SiCl₂F* on Si-terminated HfSi(210) (cell axes b < c < a) by rev-vdW-DF2 → shortest bond from adsorbate Si to surface Hf 2.62 Å, shortest bond from adsorbate Cl to surface Hf 2.63 Å, F-Si bond length within the adsorbate 1.61 Å, longest Si-Cl bond length within the adsorbate 2.31 Å